Computed values

crystal; symmetry; case; functional; remark; result
threefold-coordinated Ge defect (bonded to three Ge) to which F is added, near the interface of GeO2 on (001)-oriented Ge; -; z = 1.4 Å into Ge, with z = 0 at interface 2; HSE06; "one site in one model; the site was built around H, so may be tight; a lower structure may be missing; not checked against measurements"; "energy change on passivation, with atoms exchanged with F2 molecules and the Fermi level at the centre of the germanium band gap (negative if energy is released) -3.13 eV; passivation energy with HF, releasing 1/2 H2 (negative if exothermic, Fermi level at Ge midgap) -0.22 eV"
p(2×2) asymmetric-dimer reconstruction of clean Ge(100); -; "C atom (in C8H13Pt; bonded to 3 C and Pt) of reacted Pt(MeCp)Me3 (split into C8H13Pt (on Ge) and CH3 (on Ge)), surface coverage 0.78 nm⁻²"; HSE06 ΔSCF on r²SCAN+rVV10 geometries; "not checked against measurements; other products may be lower"; core-level C 1s binding-energy shift (relative to C bonded to 3 C and Pt in gaseous Pt(MeCp)Me3) -0.75 eV
GeSi3; P-4m2; Gd_Si, an ordered alloy, on the 2g site with 2 Si + 2 Ge neighbours at a mean 2.38 Å, with chemical potentials relative to the elements of 0 eV for Gd and 0 eV for Si; r²SCAN with HSE06 band edges; "not converged with the cell's size; the defect may not keep this charge in a larger cell; the guest's 4f shell is frozen; not checked against measurements"; defect formation energy of the +2 charge state for EF at the valence band edge 2.35 eV
tetragonal (P42/nmc) HfO2 with La on 6.25% of the cation sites, compensating vacancies on 1.56% of the O sites and uncompensated vacancies on 3.12% of the O sites; -; stress-free, one quasi-random Hf30La2O61 cell; LDA; "the same calculation in r2SCAN+rVV10 missed its lab check; the tetragonal cell is distorted, and is tetragonal only on average"; energy relative to the polar orthorhombic Pca2_1 phase 17.4 meV per formula unit
the aqueous cleavage of the Si-O bond of Si(CF3)(OH)2-OSiH3 (a cluster model of a low-k film or a silane's monolayer) by acid hydrolysis with H3O⁺; -; 3 further explicit waters, etchant at 1 mol/L, associative path; ωB97M-V/SMD//B3LYP-D4; "this method missed its lab check; probably too high, as the hydronium must stay beside the bond"; "free energy of activation ΔG_act (25 °C, max. rise from reactants or any prior minimum) 82.5 kJ mol⁻¹; log₁₀(k_TST/s⁻¹) per bond (25 °C, [etchant] = 1 M) -1.7; log_10 of the per-bond second-order Eyring rate constant (M⁻¹ s⁻¹) at 25 °C in the dilute limit -1.7"
hydrogen interstitial near the interface between orthorhombic Hf0.5Zr0.5O2(100) and amorphous SiO2; -; on the a-SiO2 side, 1.8 Å from interface 1, bonds: 1 O at charge +1, 1 Si at charge -1; HISS; "one site in one model; its depth differs with its charge; the same calculation in HSE06 missed its lab check"; thermodynamic transition level (+1/-1) with respect to the valence band maximum of orthorhombic Hf0.5Zr0.5O2 4.80 eV
reaction Ni(Cp)* → Ni(cyclo[CCHCHCHCH])* + H* on Al/Ni-terminated NiAl(110) precovered with 3.2 I per nm²; -; supercell area of 0.94 nm²; r²SCAN+rVV10//rev-vdW-DF2; "the same calculation in rev-vdW-DF2 missed its lab check on clean surfaces' barriers; an adsorbate's ring lies on the surface, and has nearly left its metal; the barrier may be too high, as the path starts above the reactants' lowest state"; Ea,rev (from separately adsorbed products) 1.10 eV
amorphous oxide with a metal composition of In:Ga:Zn = 1:4:1; -; metal atom (of those within 4 Å) whose 1s level changes most at an O vacancy (charge +2); r²SCAN ΔSCF; "not checked against measurements; a learned potential made the glass; some sites include a lasting rearrangement of the glass"; 1-sigma scatter of the In 3d core-electron binding energy shift (ΔCEBE) across 5 sites where the atom concerned is indium 0.29 eV
lone Ti ad-atom on W(100); -; -; transition-state theory on RPBE with r²SCAN+rVV10's prefactor; the same calculation in r2SCAN+rVV10 missed its lab check on barriers; "adatom hop rate per path along the second-easiest diffusion direction at 25 °C 5.5e-09 s⁻¹; adatom hop rate per path along the second-easiest diffusion direction at 100 °C 8.6e-05 s⁻¹; adatom hop rate per path along the second-easiest diffusion direction at 250 °C 5.2 s⁻¹; adatom hop rate per path along the second-easiest diffusion direction at 400 °C 2300 s⁻¹"
Σ = 5 (310) symmetric tilt boundary about [001] in fcc copper decorated with substitutional magnesium; -; 1 Mg/(0.20 nm² GB), tension ⊥ GB, T = 0 K, fixed lateral cell, 40-site bicrystal, min. width 3.6 Å, GB–GB distance 12 Å, ε vs. clean bicrystal length, tension > 0; RPBE; -; "σnn(ε = 18%) 12.4 GPa; σnn(ε = 18.75%) 12.4 GPa; σnn(ε = 19.5%) 12.3 GPa"
indium gallium oxide (amorphous, 1 In per 5 Ga); -; "Ga atom (neighbours O at 1.88, 1.90, 1.94, 1.95 and 1.96 Å; nearest metal Ga at 2.91 Å; 2.62 Å from the defect) at interstitial H (charge +1; as a hydroxyl; nearest metals Ga at 2.3 Å, Ga at 2.5 Å, Ga at 2.6 Å, Ga at 2.7 Å and Ga at 2.9 Å)"; HSE06 ΔSCF on r²SCAN geometries; "not checked against measurements; a learned potential made the glass; without the cell's charged background, about 0.2 eV higher per unit of positive charge"; Ga 2p chemical shift in binding energy, referenced to the average of all Ga sites in the defect-free film 0.20 eV
pristine platinum (111) substrate; -; "N atom (in FN; bonded to F, and to Pt of the surface) of reacted NF3 (split into FN (on Pt) and 2 × F (on Pt)), surface coverage 0.94 nm⁻²"; r²SCAN+rVV10; other products may be lower; "r(N-F) 1.35 angstrom; d(N–Pt_surf) 1.82 angstrom; perpendicular height above the outermost heavy atom of the adsorbate-free substrate 2.0 angstrom"